DFT results

magnesia (Fm-3m, cubic), nitrogen replacing oxygen next to lithium replacing magnesium, charge +3, spin 1/2, about Cs symmetry, nucleus: Mg with 6 O at 2.03 to 2.38 Å, 3.3 Å from the atom with the most spin, mean of 2 alike
functional: DD-PBE0 on HSE06 geometries
remark: the isotropic part lacks core polarization
²⁵Mg Fermi contact term a_iso: -0.39 MHz
axial component b of the ²⁵Mg hyperfine tensor (A∥ = A_iso + 2b): -0.21 MHz